## Cu (111), bare, reaction [C5H7O2]* + HfCp(NMe2)3 → NMe2* + [C5H7O2]Hf(C5H5)(NMe2)2* (HfCp(NMe2)3 = (cyclopentadienyl)tris(dimethylamido)hafnium) at a full inhibitor layer of acetylacetone (enol) (bound by Hacac → C5H7O2* + ½ H2; 2.7 per nm²), 1.48 nm² cell
r2SCAN+rVV10 results
remark: an unconfirmed saddle
d(Hf–O) of the reacting pair at the TS: 2.12 angstrom
d(Hf–N) of the reacting pair at the TS: 3.07 angstrom
d(N–Cu) of the reacting pair at the TS: 2.01 angstrom

## NH₂/NH-terminated amorphous Si₃N₄ (4.3 NH₂/nm², 4.3 NH/nm²), reaction [C5H7O2]* + HfCl4 → Cl* + [C5H7O2]HfCl3 at a full inhibitor layer of acetylacetone (enol) (bound by Hacac + NH2* → C5H7O2* + NH3; 3.4 per nm²), less one molecule per cell,, 1.16 nm² cell
r2SCAN+rVV10 results
remark: an unconfirmed saddle; one patch of a glass that a learned potential made; the slab has a lower form
d(Hf–O) of the reacting pair at the TS: 2.19 angstrom
d(Cl–Si) of the reacting pair at the TS: 2.62 angstrom
d(Hf–Cl) of the reacting pair at the TS: 2.54 angstrom
d(O–Si) of the reacting pair at the TS: 2.20 angstrom

## Ru (0001), bare, reaction [C3H7O]* + HfCp(NMe2)3 → NMe2* + [C3H7O]Hf(C5H5)(NMe2)2 (HfCp(NMe2)3 = (cyclopentadienyl)tris(dimethylamido)hafnium) at a full inhibitor layer of isopropanol (bound by iPrOH → C3H7O* + ½ H2; 3.8 per nm²), 1.57 nm² cell
r2SCAN+rVV10 results
remark: an unconfirmed saddle
d(Hf–O) of the reacting pair at the TS: 1.96 angstrom
d(Hf–N) of the reacting pair at the TS: 2.62 angstrom
d(N–Ru) of the reacting pair at the TS: 3.39 angstrom

## a-Ta₂O₅ (4.7 OH/nm²), reaction [C5H7O2]* + Hf(NMe2)4 → NMe2* + [C5H7O2]Hf(NMe2)3* (Hf(NMe2)4 = tetrakis(dimethylamido)hafnium) at a full inhibitor layer of acetylacetone (enol) (bound by Hacac + OH* → C5H7O2* + H2O; 3.1 per nm²), 1.27 nm² cell
r2SCAN+rVV10 results
remark: an unconfirmed saddle; one patch of a glass that a learned potential made; the slab has a lower form
d(Hf–O) of the reacting pair at the TS: 2.18 angstrom
d(N–Ta) of the reacting pair at the TS: 2.05 angstrom
d(Hf–N) of the reacting pair at the TS: 2.80 angstrom
d(O–Ta) of the reacting pair at the TS: 3.39 angstrom